Simulation summary

With DFT-r2SCAN, we obtain for a Ga atom (bonded to 4 O; to 5 O without the defect; 2.84 Å from the defect) at interstitial H (charge +1; as a hydroxyl; nearest metals Ga at 2.3 Å, Ga at 2.6 Å, In at 2.7 Å, Ga at 2.8 Å and In at 3.0 Å) in amorphous In-Ga-Zn oxide (In:Ga:Zn = 1:2:1) (remark: not checked against measurements; a learned potential made the glass; without the cell's charged background, about 0.2 eV higher per unit of positive charge; with the core hole its sign may differ) an initial-state gallium 1s core-electron binding energy minus its mean value in the film without defects of -0.02 eV and a Ga 1s binding energy shift in the initial-state approximation, relative to the same atom without the defect of 0.33 eV.
With DFT-r2SCAN, we obtain for a Ga atom (bonded to 5 O; 2.51 Å from the defect) at interstitial H (charge -1; as a hydroxyl; nearest metals Zn at 2.5 Å, Ga at 2.5 Å, Zn at 2.6 Å, Ga at 2.8 Å and Ga at 3.0 Å) in amorphous Ga-Zn-O with Ga:Zn = 5:1 (remark: not checked against measurements; a learned potential made the glass; metals trap two of the electrons; without the cell's charged background, about 0.2 eV higher per unit of positive charge; with the core hole its sign may differ) an initial-state gallium 1s core-electron binding energy minus its mean value in the film without defects of 0.05 eV and a Ga 1s binding energy shift in the initial-state approximation, relative to the same atom without the defect of 0.21 eV.
Calculations on a Ga atom (bonded to 5 O; 3.35 Å from the defect) at interstitial H (charge -1; as H on metal; nearest metals Ga at 1.6 Å, Zn at 1.8 Å, Ga at 3.0 Å, Ga at 3.1 Å and Ga at 3.2 Å) in amorphous Ga-Zn-O with Ga:Zn = 2:1 with DFT-r2SCAN (remark: not checked against measurements; a learned potential made the glass; usually not the lowest form at this charge; includes a lasting rearrangement of the glass; without the cell's charged background, about 0.2 eV higher per unit of positive charge; with the core hole its sign may differ) yield an initial-state gallium 1s core-electron binding energy minus its mean value in the film without defects of -0.35 eV and a Ga 1s binding energy shift in the initial-state approximation, relative to the same atom without the defect of 0.01 eV.
Calculations on a Ga atom (bonded to 4 O; 3.17 Å from the defect) at an O vacancy (charge 0; the missing O was bonded to 3 Ga; nearest metals Ga at 1.4 Å, Ga at 1.6 Å, Ga at 2.8 Å, Ga at 3.2 Å and Ga at 3.4 Å) in amorphous In-Ga-O with In:Ga = 1:5 with DFT-r2SCAN (remark: not checked against measurements; a learned potential made the glass; with the core hole its sign may differ) yield an initial-state gallium 1s core-electron binding energy minus its mean value in the film without defects of -0.29 eV and a Ga 1s binding energy shift in the initial-state approximation, relative to the same atom without the defect of -0.10 eV.
With DFT-r2SCAN, we obtain for a Ga atom (with a share of the trapped electrons; neighbours O at 1.87, 1.88 and 1.98 Å; nearest metal Ga at 2.54 Å; 2.83 Å from the defect) at interstitial H (charge -1; as a hydroxyl; nearest metals Ga at 2.4 Å, Ga at 2.6 Å, Zn at 2.7 Å, Ga at 2.8 Å and Ga at 2.8 Å) in amorphous Ga-Zn-O with Ga:Zn = 1:1 (remark: not checked against measurements; a learned potential made the glass; metals trap two of the electrons; without the cell's charged background, about 0.2 eV higher per unit of positive charge; with the core hole its sign may differ) an initial-state gallium 1s core-electron binding energy minus its mean value in the film without defects of -0.16 eV and a Ga 1s binding energy shift in the initial-state approximation, relative to the same atom without the defect of -0.32 eV.
With DFT-r2SCAN, we obtain for a Ga atom (bonded to 4 O; 3.80 Å from the defect) at an O vacancy holding one H (charge -1; as H on metal; the missing O was bonded to 1 In and 2 Zn; nearest metals Zn at 1.8 Å, Zn at 2.0 Å, In at 2.1 Å, In at 3.3 Å and Ga at 3.4 Å) in amorphous phase of In-Ga-Zn-O with 3:1:2 cation stoichiometry (remark: not checked against measurements; a learned potential made the glass; it may ionize in a larger cell; metals trap two of the electrons, and in HSE06 such forms are almost never as stable as charge +1; without the cell's charged background, about 0.2 eV higher per unit of positive charge; with the core hole its sign may differ) an initial-state gallium 1s core-electron binding energy minus its mean value in the film without defects of 0.14 eV and a Ga 1s binding energy shift in the initial-state approximation, relative to the same atom without the defect of 0.02 eV.
With DFT-r2SCAN, we obtain for a Ga atom (bonded to 5 O; 3.74 Å from the defect) at an O vacancy with one H 2.1 Å away (charge -1; as H on metal; the missing O was bonded to 1 In and 2 Ga; the metals nearest to the vacant site are Ga at 1.6 Å, Ga at 1.6 Å, In at 2.3 Å, Ga at 3.5 Å and Ga at 3.8 Å) in amorphous phase of In-Ga-Zn-O with 2:3:1 cation stoichiometry (remark: not checked against measurements; a learned potential made the glass; metals trap two of the electrons, and in HSE06 such forms are almost never as stable as charge +1; without the cell's charged background, about 0.2 eV higher per unit of positive charge; with the core hole its sign may differ) an initial-state gallium 1s core-electron binding energy minus its mean value in the film without defects of -0.48 eV and a Ga 1s binding energy shift in the initial-state approximation, relative to the same atom without the defect of -0.02 eV.
Calculations on a Ga atom (with a share of the trapped electrons; neighbours O at 1.90, 1.92 and 1.98 Å; nearest metal In at 2.69 Å; 2.34 Å from the defect) at interstitial H (charge -1; as a hydroxyl; nearest metals Ga at 2.3 Å, In at 2.5 Å, Ga at 2.5 Å, In at 2.6 Å and In at 2.9 Å) in amorphous phase of In-Ga-Zn-O with 3:2:1 cation stoichiometry with DFT-r2SCAN (remark: not checked against measurements; a learned potential made the glass; metals trap two of the electrons, and in HSE06 such forms are almost never as stable as charge +1; includes a lasting rearrangement of the glass; without the cell's charged background, about 0.2 eV higher per unit of positive charge; with the core hole its sign may differ) yield an initial-state gallium 1s core-electron binding energy minus its mean value in the film without defects of 0.08 eV and a Ga 1s binding energy shift in the initial-state approximation, relative to the same atom without the defect of 0.54 eV.
With DFT-r2SCAN, we obtain for a Ga atom (bonded to 4 O; 3.05 Å from the defect) at interstitial H (charge -1; as H on metal; nearest metals In at 1.8 Å, In at 1.9 Å, Ga at 2.6 Å, Ga at 3.0 Å and Ga at 3.1 Å) in amorphous In-Ga oxide (In:Ga = 1:2) (remark: not checked against measurements; a learned potential made the glass; usually not the lowest form at this charge; includes a lasting rearrangement of the glass; without the cell's charged background, about 0.2 eV higher per unit of positive charge; with the core hole its sign may differ) an initial-state gallium 1s core-electron binding energy minus its mean value in the film without defects of -0.22 eV and a Ga 1s binding energy shift in the initial-state approximation, relative to the same atom without the defect of -0.34 eV.
Calculations on a Ga atom (bonded to 5 O; 3.08 Å from the defect) at an O vacancy (charge +2; the missing O was bonded to 3 Ga; nearest metals Ga at 1.7 Å, Ga at 2.1 Å, Ga at 2.8 Å, Ga at 3.1 Å and Ga at 3.6 Å) in non-crystalline Ga2O3 with DFT-r2SCAN (remark: not checked against measurements; a learned potential made the glass; includes a lasting rearrangement of the glass; without the cell's charged background, about 0.2 eV higher per unit of positive charge; with the core hole its sign may differ) yield an initial-state gallium 1s core-electron binding energy minus its mean value in the film without defects of 0.34 eV and a Ga 1s binding energy shift in the initial-state approximation, relative to the same atom without the defect of 0.28 eV.
Calculations on a Ga atom (bonded to 4 O; 2.93 Å from the defect) at interstitial H (charge -1; as H on metal; nearest metals In at 1.8 Å, Zn at 2.5 Å, Ga at 2.9 Å, In at 3.1 Å and Ga at 3.1 Å) in amorphous InGaZnO4 (cooled at 3 K/ps) with DFT-r2SCAN (remark: not checked against measurements; a learned potential made the glass; usually not the lowest form at this charge; includes a lasting rearrangement of the glass; without the cell's charged background, about 0.2 eV higher per unit of positive charge; with the core hole its sign may differ) yield an initial-state gallium 1s core-electron binding energy minus its mean value in the film without defects of -0.28 eV and a Ga 1s binding energy shift in the initial-state approximation, relative to the same atom without the defect of -0.13 eV.
With DFT-r2SCAN, we obtain for a Ga atom (with a share of the trapped electrons; neighbours O at 1.93, 1.95 and 2.14 Å; H at 1.80 Å; nearest metal Ga at 2.47 Å; 1.28 Å from the defect) at an O vacancy holding one H (charge -1; as H on metal; the missing O was bonded to 2 Ga and 1 Zn; nearest metals Ga at 1.3 Å, Ga at 1.7 Å, Zn at 2.1 Å, Ga at 3.0 Å and Ga at 3.5 Å) in amorphous phase of In-Ga-Zn-O with 1:4:1 cation stoichiometry (remark: not checked against measurements; a learned potential made the glass; metals trap two of the electrons, and in HSE06 such forms are almost never as stable as charge +1; without the cell's charged background, about 0.2 eV higher per unit of positive charge; with the core hole its sign may differ) an initial-state gallium 1s core-electron binding energy minus its mean value in the film without defects of 0.06 eV and a Ga 1s binding energy shift in the initial-state approximation, relative to the same atom without the defect of 0.04 eV.
With DFT-r2SCAN, we obtain for a Ga atom (bonded to 5 O; 2.36 Å from the defect) at an O vacancy with one H 4.1 Å away (charge -1; as H on metal; the missing O was bonded to 1 In and 2 Ga; the metals nearest to the vacant site are In at 1.6 Å, In at 1.6 Å, In at 2.9 Å, In at 3.2 Å and Ga at 3.5 Å) in amorphous In-Ga-O with In:Ga = 2:1 (remark: not checked against measurements; a learned potential made the glass; metals trap two of the electrons, and in HSE06 such forms are almost never as stable as charge +1; without the cell's charged background, about 0.2 eV higher per unit of positive charge; with the core hole its sign may differ) an initial-state gallium 1s core-electron binding energy minus its mean value in the film without defects of -0.51 eV and a Ga 1s binding energy shift in the initial-state approximation, relative to the same atom without the defect of -0.49 eV.
With DFT-r2SCAN, we obtain for a Ga atom (bonded to 4 O; 3.64 Å from the defect) at an O vacancy (charge 0; the missing O was bonded to 2 In, 1 Ga and 1 Zn; nearest metals In at 1.8 Å, Zn at 1.9 Å, In at 2.3 Å, Zn at 3.2 Å and Ga at 3.2 Å) in amorphous phase of In-Ga-Zn-O with 1:3:2 cation stoichiometry (remark: not checked against measurements; a learned potential made the glass; includes a lasting rearrangement of the glass; with the core hole its sign may differ) an initial-state gallium 1s core-electron binding energy minus its mean value in the film without defects of -0.03 eV and a Ga 1s binding energy shift in the initial-state approximation, relative to the same atom without the defect of -0.04 eV.
Calculations on a Ga atom (bonded to 4 O; 2.40 Å from the defect) at interstitial H (charge +1; as a hydroxyl; nearest metals Ga at 2.4 Å, Zn at 2.4 Å, Ga at 2.9 Å, Zn at 3.0 Å and In at 3.3 Å) in amorphous phase of In-Ga-Zn-O with 2:1:2 cation stoichiometry with DFT-r2SCAN (remark: not checked against measurements; a learned potential made the glass; without the cell's charged background, about 0.2 eV higher per unit of positive charge; with the core hole its sign may differ) yield an initial-state gallium 1s core-electron binding energy minus its mean value in the film without defects of 0.24 eV and a Ga 1s binding energy shift in the initial-state approximation, relative to the same atom without the defect of 0.14 eV.
With DFT-r2SCAN, we obtain for a Ga atom (bonded to 5 O; 2.64 Å from the defect) at an O vacancy holding one H (charge -1; as H on metal; the missing O was bonded to 3 In and 1 Zn; nearest metals In at 1.9 Å, Zn at 2.2 Å, In at 2.3 Å, In at 2.5 Å and Ga at 3.2 Å) in amorphous phase of In-Ga-Zn-O with 4:1:1 cation stoichiometry (remark: not checked against measurements; a learned potential made the glass; it may ionize in a larger cell; metals trap two of the electrons, and in HSE06 such forms are almost never as stable as charge +1; without the cell's charged background, about 0.2 eV higher per unit of positive charge; with the core hole its sign may differ) an initial-state gallium 1s core-electron binding energy minus its mean value in the film without defects of -0.33 eV and a Ga 1s binding energy shift in the initial-state approximation, relative to the same atom without the defect of -0.04 eV.